First-principles data

| Crystal | Space group | System | Method | Remark | Result |
|---|---|---|---|---|---|
| fourth transition state in the aqueous cleavage of the Si-N bond of SiF2-NH in the ring SiF2NH(SiH2NH)3 (a cluster model of silicon nitride) by F⁻ | - | 3 further explicit waters, etchant at 1 mol/L, associative path; at this point: Si-N breaks | B3LYP-D4/C-PCM | - | length of the Si–N bond to the leaving group 2.868 Å; imaginary frequency magnitude 72 cm-1 |
| outward hopping of B at the Si termination of NiSi2(111) | - | 2.0 B/nm², subsurface (≤ 2.58 Å deep) → surface, most stable site of each | r2SCAN+rVV10 + harmonic transition-state theory on rescaled rev-vdW-DF2 geometries and vibrations | not checked against measurements; a host atom moved far off its site; metastable, as a structure with a displaced host atom lies lower; a lower route may have been missed; a lower minimum on the inner side makes the barrier from there higher; rough, as the saddle is mainly a motion of other atoms; the saddle leads to a state with a displaced host atom | base-10 logarithm of the rate constant in s⁻¹ at 200 °C 8.5; base-10 logarithm of the rate constant in s⁻¹ at 300 °C 9.3; base-10 logarithm of the rate constant in s⁻¹ at 400 °C 9.9 |
| a free-standing (201) film of 8 cation layers cut from antipolar orthorhombic (Pbca) HfO2 | - | indexed on a 10.0 × 5.2 × 5.0 Å cell, with 6 H2O taken up on each face per 74 Å² cell | r2SCAN+rVV10 | not checked against measurements | average cation Bader charge in cation layer 1 from the surface (averaged over both surfaces) 2.65 e; average cation Bader charge in cation layer 2 from the surface (averaged over both surfaces) 2.67 e; average cation Bader charge in cation layer 3 from the surface (averaged over both surfaces) 2.66 e; average cation Bader charge in cation layer 4 from the surface (averaged over both surfaces) 2.66 e |
| HfZrO4 | P21 | Be on Zr's site, an ordered alloy | r2SCAN with HSE06 band edges + a polaron self-interaction correction | a charge may not be stable; such peaks were too low in GaN | peak emission energy Eem for electron capture at charge -1 (if radiative) 3.35 eV |
| pristine Ru(0001) | - | band of the bend of CH bonded to two C and Ru (mixed with the bend of CH bonded to two C; the 2nd highest in wavenumber of 6 such; one mode per cell) at the reacting site before the step C5H5* + H* → CpH (earlier: CpH dissociates at a bond to H), A_cell = 1.0 nm² | rev-vdW-DF2 | not checked against measurements | infrared intensity I⊥ (per cell, field perpendicular to the surface plane) 0.0 km/mol |
| aqueous cleavage of the Si-O bond of Si(OH)2F-OH by F⁻ with NH4⁺ | - | associative mechanism, 3 additional explicit waters, preformed etchant complex at 1 mol/L | PBE0-D3(BJ)/SMD//B3LYP-D4 | this method missed its lab check | free energy of the pre-reaction complex with respect to the isolated reactants at 25 °C -4.2 kJ/mol; ΔG of TS1 for Si-F bond formation at 25 °C with respect to the separate reactants 25.3 kJ/mol; G_rel of the 1st intermediate (adduct, T = 25 °C, referenced to separated reactants) 1.5 kJ/mol; TS3 free energy vs. free reactants (H transfer with Si-O bond rupture, 25 °C) 49.5 kJ/mol; Gibbs free energy of the product complex relative to the separated reactants at 25 °C 8.6 kJ/mol |
| gaseous SbCl3(SMe2) | - | name: trichloro(dimethyl sulfide)antimony | binary-encounter-Bethe (BEB) theory on Hartree-Fock orbitals with an ωB97M-V threshold | not checked against measurements | E(σ_max) for electron-impact ionization 68 eV |
| gaseous InClBr2 | - | name: dibromochloroindium | G0W0@ωB97X-D3(BJ)//ωB97X-D3(BJ) | - | binding energy of occupied level 1, counted from the highest, with levels of like energy grouped 11.2 eV |